According to r2SCAN, a neutral Lu-site vacancy (V_Lu) (site 2 of 2) in Lu2TaNbO8 in P2 (24-atom supercell) has a net μ_spin per cell of 3 μ_B and a largest on-site spin moment of 0.451 μ_B.
At the PBEsol level, Nb substituting for Zr (site 1 of 2) in HfZr3O8 in I-42m (1 in 6) shows a net μ_spin per cell of 0.999 μ_B and a largest on-site spin moment of 0.731 μ_B.
According to HSE06, a vanadium dopant on a Hf site in Hf2N2S in P-3m1 (substitution level 1/12) has a net μ_spin per cell of 1 μ_B and a largest on-site spin moment of 1.106 μ_B.
At the r2SCAN level, a Bi dopant on a Si site (Bi_Si) (site 1 of 2) in Ge3Si3N8 in C2 (substitution level 1/6) shows a net μ_spin per cell of 1 μ_B and a largest on-site spin moment of 0.163 μ_B.
According to PBEsol, V substituting for Cd (next to 3 Se and 1 Te) in Cd2SeTe in R3m (1 in 14) (remark: doubtful: the moment doesn't fit the electron count, so bands are partly filled on this k-mesh) has a net μ_spin per cell of 2.75 μ_B and a largest on-site spin moment of 2.195 μ_B.
At the PBEsol level, P substituting for Se in Th2N2Se in I4/mmm (1 in 5) (remark: doubtful: the moment doesn't fit the electron count, so bands are partly filled on this k-mesh) shows a net μ_spin per cell of 0.514 μ_B and a largest on-site spin moment of 0.235 μ_B.
According to PBEsol, a Ge dopant on a Sb site (Ge_Sb) (6-fold site) in a sheet of antimony selenide (with 12.5% germanium) (remark: doubtful) has a net μ_spin per cell of 0.333 μ_B and a largest on-site spin moment of 0.059 μ_B.
At the PBE level, neutral antisite Al on the N sublattice (Al_N) in wurtzite aluminum nitride (36-atom supercell) shows a net μ_spin per cell of 2 μ_B and a largest on-site spin moment of 0.245 μ_B.
At the r2SCAN level, a neutral In vacancy (next to 4 P) in In2AlP2Sb in Imm2 (30-atom cell) (remark: doubtful: the moment doesn't fit the electron count, so bands are partly filled on this k-mesh) shows a net μ_spin per cell of 1.187 μ_B and a largest on-site spin moment of 0.125 μ_B.
According to PBEsol, neutral antisite Zn on the Ga sublattice (Zn_Ga) in IGZO in R3m (28-atom supercell) (remark: doubtful: the moment doesn't fit the electron count, so bands are partly filled on this k-mesh) has a net μ_spin per cell of 0.809 μ_B and a largest on-site spin moment of 0.103 μ_B.
At the LDA level, an Al dopant on a Ge site (Al_Ge) (next to 2 S and 1 Se) in Ge2SSe in P21/m (substitution level 1/16) shows a net μ_spin per cell of 1 μ_B and a largest on-site spin moment of 0.447 μ_B.
According to LAK, a neutral native N interstitial (N_i) in InGaAl2N4 in P-42m (32-atom supercell) has a net μ_spin per cell of 1 μ_B and a largest on-site spin moment of 0.378 μ_B.
At the r2SCAN level, an As dopant on a S site (As_S) (next to 4 Cd) in Cd2ZnS3 in P3m1 (substitution level 1/12) (remark: doubtful: the moment doesn't fit the electron count, so bands are partly filled on this k-mesh) shows a net μ_spin per cell of 0.775 μ_B and a largest on-site spin moment of 0.232 μ_B.
According to PBE+D3(BJ), a neutral native Na interstitial (Na_i) in sodium selenate in Fddd (28-atom supercell) has a net μ_spin per cell of 1 μ_B and a largest on-site spin moment of 0.328 μ_B.
According to r2SCAN, an As dopant on a S site (As_S) (site 1 of 4) in W3MoS8 in P-6m2 (substitution level 1/24) (remark: doubtful) has a net μ_spin per cell of 0.212 μ_B and a largest on-site spin moment of 0.028 μ_B.
At the HSE06+D3(BJ) level, a Sb dopant on a Si site (Sb_Si) in ZnSnSi2O7 in C2 (substitution level 1/6) (remark: doubtful) shows a net μ_spin per cell of 1 μ_B.
According to PBE+D3(BJ), a neutral Li-site vacancy (V_Li) (site 1 of 5) in Li4Mg2SiSn in Cmm2 (32-atom supercell) (remark: doubtful) has a net μ_spin per cell of 0.000 μ_B and a largest on-site spin moment of 0.000 μ_B.
According to PBEsol, a N dopant on an O site (N_O) in BaSrMgTeO6 in F-43m (with 16.7% nitrogen) has a net μ_spin per cell of 1 μ_B.
According to PBEsol, Se substituting for Cl (site 4 of 4) in Ba2Zr6BCl17 in I4/m (1 in 17) (remark: doubtful) has a net μ_spin per cell of 1 μ_B and a largest on-site spin moment of 0.195 μ_B.
According to PBEsol, a neutral Cd vacancy in CdZnSSe in R3m (28-atom cell) (remark: doubtful: the moment doesn't fit the electron count, so bands are partly filled on this k-mesh) has a net μ_spin per cell of 0.587 μ_B and a largest on-site spin moment of 0.086 μ_B.
At the PBE+D3 level, neutral antisite Te on the Ga sublattice (Te_Ga) (site 4 of 4) in Ga4TeSeS2 in P3m1 (32-atom supercell) (remark: doubtful: the moment doesn't fit the electron count, so bands are partly filled on this k-mesh) shows a net μ_spin per cell of 0.557 μ_B and a largest on-site spin moment of 0.105 μ_B.
At the r2SCAN+rVV10 level, a P dopant on a S site (P_S) (site 3 of 4) in HfSnS4 in P3m1 (with 25% phosphorus) (remark: doubtful) shows a net μ_spin per cell of 0.094 μ_B and a largest on-site spin moment of 0.042 μ_B.
At the LAK level, a neutral Ga vacancy in zinc-blende GaP in F-43m (32-atom cell) (remark: doubtful: the moment doesn't fit the electron count, so bands are partly filled on this k-mesh) shows a net μ_spin per cell of 1.913 μ_B and a largest on-site spin moment of 0.198 μ_B.
At the PBEsol level, a neutral Ti-site vacancy (V_Ti) in strontium titanate in Amm2 (30-atom supercell) shows a net μ_spin per cell of 4 μ_B and a largest on-site spin moment of 0.414 μ_B.
According to PBEsol, a Se dopant on a N site (Se_N) in willemite-II silicon nitride (substitution level 1/16) (remark: doubtful) has a net μ_spin per cell of 0.480 μ_B and a largest on-site spin moment of 0.019 μ_B.
According to PBE, a neutral C-site vacancy (V_C) (site 4 of 5) in SnSi4C5 in R3m (30-atom supercell) (remark: doubtful) has a net μ_spin per cell of 0.125 μ_B and a largest on-site spin moment of 0.014 μ_B.
At the PBEsol level, N substituting for O in cubic BaZrO3 in Pm-3m (4.76% N) shows a net μ_spin per cell of 1 μ_B.
According to PBEsol, a W dopant on a vanadium site (W_V) in GaVC2 in R3m (substitution level 1/7) (remark: doubtful) has a net μ_spin per cell of 0.165 μ_B and a largest on-site spin moment of 0.030 μ_B.
At the PBE level, V substituting for Te in CsLiTeO4 in I-4 (1 in 4) shows a net μ_spin per cell of 1.001 μ_B and a largest on-site spin moment of 0.219 μ_B.
At the PBEsol level, a neutral In-site vacancy (V_In) (site 3 of 3) in In3AlO6 in R3 (40-atom supercell) shows a net μ_spin per cell of 2.998 μ_B and a largest on-site spin moment of 0.356 μ_B.
At the PBEsol level, a N dopant on an O site (N_O) in α-quartz silica (with 5.56% nitrogen) shows a net μ_spin per cell of 1 μ_B and a largest on-site spin moment of 0.510 μ_B.
According to PBEsol, a neutral Sc-site vacancy (V_Sc) in ScInAlN3 in P3m1 (24-atom supercell) (remark: doubtful) has a net μ_spin per cell of 0.366 μ_B and a largest on-site spin moment of 0.022 μ_B.